{"compound": "SrZnBiSb", "space_group": "I4/mmm", "method": "r²SCAN", "unit-cell edge length a [angstrom]": 4.510, "lattice parameter c [angstrom]": 22.86, "mass density [g/cc]": 6.909, "average nearest-neighbor distance [angstrom]": 3.049, "smallest interatomic separation [angstrom]": 2.773}
{"compound": "α-Cr", "system": "substitutional yttrium dopant, 1-in-32 replacement", "method": "r²SCAN", "substitution energy E_sub [eV]": 3.99}
{"compound": "(001) pyrite LiO2 surface", "system": "film thickness 12.0 Å", "method": "GGA-PBEsol", "E_vac − EF [eV]": 5.07}
{"compound": "(11-20) CoAgK2H6 surface", "space_group": "P-3m1", "system": "film thickness 8.4 Å", "method": "optB88-vdW", "calculated band gap [eV]": 1.12}
{"compound": "YNiZn4", "space_group": "P-6m2", "method": "LDA", "density of states within about 0.4 eV of the Fermi energy [states/eV per atom]": 0.544}
{"compound": "Al4Co8NbTi3", "space_group": "Pm-3m", "method": "rSCAN", "remark": "doubtful: it includes the strain energy of another functional's geometry", "mixing energy relative to TiCo2Al and NbCo2Al in the Fm-3m structure [meV per atom]": 0.266}
{"compound": "CrMoTa4", "space_group": "P4/mmm", "system": "neutral antisite tantalum on the chromium sublattice, 24-atom supercell", "method": "r²SCAN", "density of states within about 0.4 eV of the Fermi energy [states/eV per atom]": 0.992}
{"compound": "ordered Cd0.5Hg0.5Se", "space_group": "I-42d", "system": "bismuth replacing selenium, 1-in-16 replacement", "method": "GGA-PBEsol", "substitution energy E_sub [eV]": 1.80}